Computed values

compound & space group & case & method & remark & result \\
\hline
reaction Ni(tmeda)Cl2* → NiCl2* + tmeda* on Ni/Si-terminated NiSi(111) precovered with 2.6 N(CH3)2 per nm² & - & 1.54 nm² cell, tmeda: tetramethylethylenediamine & rev-vdW-DF2 & this method missed its lab check on clean surfaces' barriers; an adsorbed state may be short-lived; the path may rise further; only an estimate, as no saddle converged & E$_a$ from the adsorbed reactant 0.12 eV \\
diamond cubic silicon & #227 & substitutional S impurity ($\mathrm{S_{Si}}$), neutral, 1e20 defects/cm³ & PBEsol (partly with r2SCAN force constants) + T-matrix and Boltzmann transport & the same calculation in r2SCAN missed its lab check; rough, as its electronic state depends on the k-points; the force constants are rough; sensitive to a small gap between the defect's levels & ⟨τ$_{ph}$-def⁻¹⟩ at 1 THz (IFC perturbation only) 0.95 ns⁻¹; ⟨τ$_{ph}$-def⁻¹⟩ at 1.5 THz (IFC perturbation only) 6.4 ns⁻¹; ⟨τ$_{ph}$-def⁻¹⟩ at 2 THz (IFC perturbation only) 34 ns⁻¹; ⟨τ$_{ph}$-def⁻¹⟩ at 3 THz (IFC perturbation only) 190 ns⁻¹; ⟨τ$_{ph}$-def⁻¹⟩ at 4 THz (IFC perturbation only) 97 ns⁻¹; ⟨τ$_{ph}$-def⁻¹⟩ at 6 THz (IFC perturbation only) 110 ns⁻¹ \\
4H-SiC & P63mc & interstitial Pt, 4H polytype, charge -1, spin 1/2, about C1 symmetry, nucleus: Si with 2 C at 1.81 to 1.85 Å, 1 Pt at 2.13 Å and 2 Si at 2.54 to 2.57 Å, with the most spin & DD-PBE0 on HSE06 geometries & the isotropic part lacks core polarization & isotropic ²⁹Si hyperfine parameter A$_{iso}$ -315 MHz; A$_{dip}$(²⁹Si) (A∥ = A$_{iso}$ + 2A_dip) -41.1 MHz \\
reaction Ir(hfac)(CO)2* → Ir(CO)2* + hfac* on Ir(211) precovered with 5.5 H per nm² & - & 1.82 nm² cell, hfac: hexafluoroacetylacetonate & optB88-vdW//rev-vdW-DF2 & the same calculation in rev-vdW-DF2 missed its lab check on clean surfaces' barriers & E$_a$ from the adsorbed reactant 0.25 eV; E$_{TS}$ relative to the gas-phase reactant -2.55 eV; coverage-induced shift of the transition-state energy from its clean-surface value, both relative to the gas phase 1.32 eV \\
gaseous In(SiH3)2 & - & name: bis(silyl)indium & G0W0@ωB97X-D3(BJ)//ωB97X-D3(BJ) & not checked against measurements & binding energy of the occupied level numbered 1 from the HOMO, degenerate sets counted once 7.0 eV; binding energy of the occupied level numbered 2 from the HOMO, degenerate sets counted once 8.8 eV; binding energy of the occupied level numbered 3 from the HOMO, degenerate sets counted once 9.2 eV; binding energy of the occupied level numbered 4 from the HOMO, degenerate sets counted once 12.3 eV; binding energy of the occupied level numbered 5 from the HOMO, degenerate sets counted once 12.4 eV; binding energy of the occupied level numbered 6 from the HOMO, degenerate sets counted once 12.9 eV \\
α-Al2O3 & R-3c & Ga on Al's site next to a vacancy of O, charge -1, spin 1/2, about C1 symmetry, nucleus: O with 3 Al at 1.75 to 1.85 Å, 2.56 Å from the atom with the most spin & HSE06 hybrid DFT & - & integrated p spin density inside the atomic PAW sphere 0.052 electrons \\
thermal ALD of TiSi on Si-terminated TiSi(210) (axes b < c < a) from Ti(N(CH3)2)3Cp, then SiH4 & - & doses: 10 Pa for 2 s then 100 Pa for 10 s, with 5 s purges & a mean-field microkinetic model on r2SCAN+rVV10//rev-vdW-DF2 (worse than guessing on published processes) & this model missed its lab check; the model has no sink for the precursor's carbon, so any that stays limits growth; no growth of TiSi, with solid Si3N4 favoured; that may be false, as this functional puts deposition too far uphill & net Si gain per ALD cycle at a substrate temperature of 200 °C 0.00 atoms/nm²; net Ti gain per ALD cycle at a substrate temperature of 200 °C 0.00 atoms/nm² \\
alpha-quartz silica & - & P-P pair ($\mathrm{P_{Si}}$–$\mathrm{P_{Si}}$), net spin 0 μB at charge +2 and 1 μB at charge +1 & r2SCAN meta-GGA & one charge is never the lowest (negative U); the pair isn't bound at some charges; one vibration describes it poorly; from an extrapolated curve; such values missed their lab check & dimensionless Huang–Rhys coupling constant S for the defect relaxing in charge state +1 from its charge +2 geometry 110 \\
H-decorated B_Si near the (001) Si–SiO$_2$ interface & - & 7.8 Å into the Si from interface 1 & HSE06 hybrid DFT & one site in one model; not checked against measurements & binding energy with respect to atomic H (positive = exothermic binding), q = -1 → -1 0.98 eV; binding energy E$_b$ with respect to a free H atom (E$_F$ at the Si VBM, E$_b$ > 0 if bound) 2.32 eV; binding energy relative to an isolated H atom with the Fermi level at Si midgap (positive = bound) 1.76 eV; binding energy referenced to a single H atom in vacuum (n-type limit with E$_F$ at the Si CBM, positive for exothermic binding) 1.19 eV \\
freestanding (011)-oriented HfO$_2$ thin film 8 cation layers thick, cut from the ferroelectric orthorhombic Pca2_1 phase & - & polar axis c, with 1 × (3 O replaced by 2 N) on each face per 37 Å² cell & r2SCAN+rVV10 & not checked against measurements & E$_{vac}$(P+ face) − E$_{vac}$(P− face) -0.70 eV \\
amorphous In-Zn oxide (In:Zn = 5:1) & - & In atom (bonded to 6 O at 2.07 to 2.33 Å), defect-free, quenched sample 4 & LAK on r2SCAN geometries & such values missed their lab check, which had only other elements; a learned potential made the glass & quadrupole coupling constant C_Q of ¹¹⁵In -176 MHz \\
thermal atomic layer deposition of Cu on Cu(111) using [Cu(Me-amd)]2 followed by O$_2$ & - & doses: 10 Pa for 2 s then 100 Pa for 10 s, with 5 s purges, Me-amd: N,N'-dimethylacetamidinate & a mean-field microkinetic model on rev-vdW-DF2 (worse than guessing on published processes) & this model missed its lab check; the growth of metal is probably false, as such processes give oxides; the precursor already loosens a ligand as it lands; the model has no sink for the precursor's carbon, so any that stays limits growth; saturation is unsure, as dense layers rebuild the surface; unlimited, CVD-like growth from an endless supply of gas, with solid C favoured & net Cu gain per ALD cycle at a substrate temperature of 400 °C 240000 atoms/nm² \\
gas-phase ligand exchange Pt(CH3)2(cod) + SiH3N(CH3)2 → Pt(N(CH3)2)(CH3)(cod) + SiH3CH3 & - & cod: 1,5-cyclooctadiene & transition-state theory with Eckart tunneling on PBE0-D3(BJ)//ωB97X-D3(BJ) & not checked against measurements & log10 k at 100 °C (high-pressure limit, k in cm³ molecule⁻¹ s⁻¹) -38.8; log10 k at 200 °C (high-pressure limit, k in cm³ molecule⁻¹ s⁻¹) -34.4; log10 k at 300 °C (high-pressure limit, k in cm³ molecule⁻¹ s⁻¹) -31.4; log10 k at 400 °C (high-pressure limit, k in cm³ molecule⁻¹ s⁻¹) -29.3 \\
gaseous Si(NHSiMe3) & - & name: (trimethylsilylamido)silicon & binary-encounter-Bethe (BEB) theory on G0W0 levels//ωB97X-D3(BJ) & not checked against measurements & total electron impact ionisation cross-section at 8 eV 0.390 Å²; total electron impact ionisation cross-section at 10 eV 0.927 Å²; total electron impact ionisation cross-section at 12 eV 1.93 Å²; total electron impact ionisation cross-section at 15 eV 4.15 Å²; total electron impact ionisation cross-section at 20 eV 8.76 Å²; total electron impact ionisation cross-section at 30 eV 14.8 Å² \\
2H-aluminum nitride & - & Be-Li pair ($\mathrm{Be_{Al}}$–$\mathrm{Li_{Al}}$), in its lowest form at each charge & r2SCAN meta-GGA & the spin is unsure; not checked against measurements & lowest eigenvalue of the elastic dipole tensor in charge state 0 (positive for lattice expansion) -1.7 eV; P$_2$ (q = 0), elastic dipole tensor eigenvalue with P$_1$ ≤ P$_2$ ≤ P$_3$ (positive for expansion) -0.4 eV; largest eigenvalue of the defect force-dipole tensor at charge 0 (positive when the defect expands the lattice) 1.4 eV \\
cubic Sc2O3 & Ia-3 & F on O's site, net spin 1 μB at charge 0 and 0 μB at charge -1 & HSE06 hybrid DFT & - & offset ΔQ of the potential energy curve minima for charge states 0 and -1 1.84 amu^½ Å; maximum displacement of any atom between the q = 0 and q = -1 geometries 0.13 Å \\
the reaction CH3CH2I* → CH2CH2I* + H* on Mo(110) precovered with 10.7 CO per nm² & - & 1.12 nm² cell & rev-vdW-DF2 & this method missed its lab check on clean surfaces' barriers; the barrier may be too high, as the path starts above the reactants' lowest state; further bonds break past the saddle & E$_a$ from the adsorbed reactant 1.16 eV; activation barrier for the back reaction starting from separately adsorbed products 0.35 eV; E$_{TS}$ relative to the gas-phase reactant 0.72 eV \\
initially bare MgO(100), after replacing 11.4 O per nm² by S & - & 1.41 nm² cell & rev-vdW-DF2//r2SCAN+rVV10 & a rebuilt layer, which a real surface needn't reach; the slab may be too thin & vacuum level offset between the modified and unmodified surfaces (modified minus unmodified), referenced to the bulk-like region of the slab 2.21 eV \\
hexagonal La2O3 & P-3m1 & Y on La's site next to a vacancy of O, charge -1, spin 1/2, on the O site with 6 La at a mean 2.73 Å, about C1 symmetry, nucleus: Y with 6 O at 2.22 to 3.05 Å, part of the defect, 5.19 Å from the atom with the most spin & PBEsol on HSE06 geometries & this charge is never the stable one; the defect's images may have set the spin's place; the isotropic part lacks core polarization & isotropic part of the ⁸⁹Y hyperfine tensor -2.36 MHz; anisotropic ⁸⁹Y hyperfine parameter b (A∥ = a + 2b) -0.98 MHz \\
dizirconium silicide & #140 & random vacancies on the Zr sublattice, 6.2 per 100 lattice sites, or 9% of the Zr sites, begun with parallel moments & DFT (PBEsol) & from only one cell; not fully relaxed; relaxed without spin & calculated density 5.77 g/cm^3; volumetric strain with respect to the ideal crystal with an equal number of sites (error bar of at least 0.5 percentage points) -1.7 % \\
TiN & Fm-3m & ordered alloy with Nb on 1 of 8 Ti sites, neutral Ti7NbN8 cell of symmetry Fm-3m & RPBE & - & mean lattice parameter ⟨a⟩ (host-cell basis) 4.297 Å \\
amorphous gallium zinc oxide with an atomic Ga:Zn ratio of 2:1 & - & O atom (bonded to 2 Ga and 1 Zn; 2.07 Å from the defect) at interstitial H (charge +1; as a hydroxyl; nearest metals Ga at 2.5 Å, Ga at 2.6 Å, Ga at 2.7 Å, Zn at 2.9 Å and Ga at 2.9 Å) & LAK on r2SCAN geometries & such values missed their lab check; a learned potential made the glass; includes a lasting rearrangement of the glass & ¹⁷O quadrupolar coupling constant C_Q 4.42 MHz \\
a free-standing (001) film of 6 cation layers cut from α-PbO2-type (Pbcn) TiO2 & - & indexed on a 4.5 × 5.5 × 4.9 Å cell, 2×1 cell, with 2 HF taken up on each face per 50 Å² cell & r2SCAN+rVV10 & not checked against measurements & mean cation q$_{Bader}$ (cation layer 1 from the surface, two-face average) 2.34 e; mean cation q$_{Bader}$ (cation layer 2 from the surface, two-face average) 2.34 e; mean cation q$_{Bader}$ (cation layer 3 from the surface, two-face average) 2.35 e \\
the reaction SiH2Cl2* → SiH2Cl* + Cl* on Ru/Si-terminated CsCl-type RuSi(110) precovered with 7.2 Cl per nm² & - & 0.97 nm² cell & rev-vdW-DF2 & this method missed its lab check on clean surfaces' barriers; the layer rearranges into a higher form than its reference, and a lower one may exist; the saddle has no imaginary mode on a rigid slab; the surface itself rearranges; the saddle is mainly another motion than the bond's breaking & E$_a$ from the adsorbed reactant 0.77 eV \\
antimony telluride & #166 & tetradymite structure, in tension along [2-1-10], other stresses relaxed & r2SCAN+rVV10 & past the first instability in r2SCAN+rVV10 & gap between the layers (at 27.5% tensile strain) 2.287 Å \\
bare, distorted (100) surface of cubic TaN & - & Si atom (bonded to 4 F, and to N and Ta of the surface) of intact adsorbed SiF4, coverage 0.65 per nm² & r2SCAN ΔSCF on r2SCAN+rVV10 geometries & not checked against measurements; the thin slab distorts; the surface is metastable, as it has a lower form; partly dissociated, with a bond stretched by over 18%; the slab is probably too thin, so it may be 0.4 eV off & shift in Si 2p3/2 core ionisation energy (binding energy plus adsorbate-free surface work function) relative to silicon attached to 4 F in SiF$_4$ gas -5.95 eV; initial-state Si 2p3/2 binding energy shift (vs. Si bound to 4 F in gaseous SiF$_4$, work function of the adsorbate-free surface added) -1.87 eV; final-state (FS) term of the Si 2p3/2 CLS (ref. Si bound to 4 F in SiF$_4$ gas, adsorbate-free surface WF added) -4.08 eV \\
adsorbate-free Pt(111) & - & N atom (bonded to 2 C and Hf, and to Pt of the surface; one of 2 alike) of intact adsorbed Hf(NMe2)4, coverage 0.94 per nm² & r2SCAN ΔSCF on r2SCAN+rVV10 geometries & its lab check passed, but had no case like this & binding energy of the N 1s photoemission line (zero at the Fermi level, calibrated using one measured line) 397.94 eV \\
gas-phase ligand-exchange reaction GaF$_3$ + SiCl(CH$_3$)$_3$ → GaClF$_2$ + SiF(CH$_3$)$_3$ & - & - & transition-state theory with Eckart tunneling on PW6B95-D3(BJ)//ωB97X-D3(BJ) & not checked against measurements; overstated, as the saddle lies below the reactants & log10 k at 100 °C (high-pressure limit, k in cm³ molecule⁻¹ s⁻¹) -10.5; log10 k at 200 °C (high-pressure limit, k in cm³ molecule⁻¹ s⁻¹) -11.3; log10 k at 300 °C (high-pressure limit, k in cm³ molecule⁻¹ s⁻¹) -11.9; log10 k at 400 °C (high-pressure limit, k in cm³ molecule⁻¹ s⁻¹) -12.2 \\
gaseous RhBr(CO) & - & name: bromo(carbonyl)rhodium & G0W0@ωB97X-D3(BJ)//ωB97X-D3(BJ) & not checked against measurements & binding energy of the occupied level numbered 1 from the HOMO, degenerate sets counted once 9.3 eV; binding energy of the occupied level numbered 2 from the HOMO, degenerate sets counted once 9.4 eV; binding energy of the occupied level numbered 3 from the HOMO, degenerate sets counted once 10.1 eV; binding energy of the occupied level numbered 4 from the HOMO, degenerate sets counted once 10.6 eV; binding energy of the occupied level numbered 5 from the HOMO, degenerate sets counted once 10.9 eV; binding energy of the occupied level numbered 6 from the HOMO, degenerate sets counted once 11.3 eV \\
TiSi2 & Fddd & randomly placed Ta atoms on Ti sites, 11.9 per 100 lattice sites, or 36% of the Ti sites, atoms at rest, averaged over directions & PBEsol + Kubo-Greenwood & the extrapolation to zero broadening is over 20% unsure & ρ$_{res}$ 13.4 micro-ohm cm; residual electrical resistivity normalized by defect concentration 1.1 μΩ cm per % of sites \\
5-coordinated surface site of GaF$_3$ (01$\bar{1}$2) & - & reaction Ga(NH2)2* + F* → Ga vacancy + GaF(NH2)2(g) at a top Ga atom (originally bonded to 5 F), 2.01 nm² cell & rev-vdW-DF2//r2SCAN+rVV10 & not checked against measurements; a state may be metastable & desorption energy of the volatile etch product 4.83 eV \\
Ru(cymene)(chd)* → Ru(cyclo[C(CH(CH$_2$)(CH$_3$))CHCHC(CH$_3$)CHCH])(chd)* + H* on Ru(10$\bar{1}$5) with 5.9 CO/nm² preadsorbed & - & 1.69 nm² cell, chd: 1,3-cyclohexadiene, cymene: p-cymene & optB88-vdW//rev-vdW-DF2 & the same calculation in rev-vdW-DF2 missed its lab check on clean surfaces' barriers; any barrier to entering the layer is left out & E$_{TS}$ relative to the gas-phase reactant -3.26 eV \\